| compound | space group | system | functional | remark | result | expt. |
|---|---|---|---|---|---|---|
| YNi2Al3 | P6/mmm | - | LDA (VWN) | - | density of states within about 0.4 eV of the Fermi level 0.480 states/eV per atom | - |
| SiAl | Cmmm | - | PBEsol | - | energy of formation 0.2 eV/atom | - |
| rhombohedral Mn2 S1 Se1 | R-3m | - | r2SCAN | - | calculated smallest direct gap 1.639 eV | - |
| monoclinic NaOH | - | +3% axial strain along [010] at fixed cross-section | PBEsol | - | lowest optical phonon at the zone centre (negative if imaginary) -331.7 cm⁻¹ | - |
| orthorhombic Mo2 Si6 W1 | C222 | under biaxial strain of -4.5% in the (001) plane | PBEsol | - | volume 12 Å³/atom | - |
| awaruite (Ni3Fe) | - | - | rev-vdW-DF2 | - | density of states within about 0.2 eV of the Fermi level 0.785 states/eV per atom; mean Fermi velocity 3.048 10⁵ m/s; spin polarisation near the Fermi level -61.13 %; largest spin moment on one atom 2.830 μB | ordered moment = 2.97 μB (Cu3Au type (L1_2), for Fe, 298 K, neutron diffraction and magnetization) |
| SnSi3O8 | Cmmm | -1.6% uniaxial strain along [001] | rigid-ion Morse (force field) | - | energy relative to the unstrained cell 2.985 meV/atom; uniaxial stress, positive in tension -6.623 GPa | - |
| orthorhombic As3 Ga1 In2 | Imm2 | - | revPBE | without LO-TO splitting | top optical phonon 234 cm-1 | - |